{"compound": "Pd2CoK2O6", "space_group": "C2/m", "method": "r²SCAN+U shifted to the HSE06 gap", "long-wavelength limit of the optical refractive index n∞": 2.38, "high-frequency relative permittivity": 5.68, "589 nm refractive index": 2.66, "static electronic birefringence": 0.423, "birefringence Δn at 589 nm": 0.610, "absorption threshold for vertical transitions at α = 1 μm⁻¹ [eV]": 2.29}
{"compound": "NaTlPbCl6", "space_group": "P-31c", "method": "r²SCAN+rVV10 shifted to the HSE06 gap", "long-wavelength limit of the optical refractive index n∞": 1.93, "high-frequency relative permittivity": 3.72, "589 nm refractive index": 2.00, "static electronic birefringence": 0.038, "birefringence Δn at 589 nm": 0.038, "Abbe no.": 14}
{"compound": "RhNiSr2O6", "space_group": "P2_1/c", "method": "r²SCAN+U shifted to the HSE06 gap", "long-wavelength limit of the optical refractive index n∞": 3.14, "high-frequency relative permittivity": 9.88, "589 nm refractive index": 3.23, "static electronic birefringence": 0.044, "birefringence Δn at 589 nm": 0.644, "absorption threshold for vertical transitions at α = 1 μm⁻¹ [eV]": 1.36}
{"compound": "Pb4As2S6ICl", "space_group": "Pmn2_1", "method": "r²SCAN shifted to the HSE06 gap + SOC", "long-wavelength limit of the optical refractive index n∞": 2.89, "high-frequency relative permittivity": 8.37, "589 nm refractive index": 3.31, "static electronic birefringence": 0.145, "birefringence Δn at 589 nm": 0.281, "absorption threshold for vertical transitions at α = 1 μm⁻¹ [eV]": 2.25}